Simulation summary

r2SCANh run on PbSi26C27 [F-43m, #216] finished: computed band gap including spin-orbit coupling = 2.16 eV, D_calc = 3.69 g cm⁻³, formation energy with respect to competing phases = 84 meV per atom
HSE06 run on Sn16Ca7SrO40 [Fmm2, #42] finished: computed band gap including spin-orbit coupling = 3.18 eV, D_calc = 5.29 g cm⁻³, formation energy with respect to competing phases = 92 meV per atom
r2SCANh run on Zn12Mg3GeSe16 [I-4m2, #119] finished: computed band gap including spin-orbit coupling = 1.29 eV, D_calc = 4.76 g cm⁻³, formation energy with respect to competing phases = 49 meV per atom
r2SCANh run on Zn7CdTe8O32 [C2, #5] finished: computed band gap including spin-orbit coupling = 2.51 eV, D_calc = 6.46 g cm⁻³, formation energy with respect to competing phases = 13 meV per atom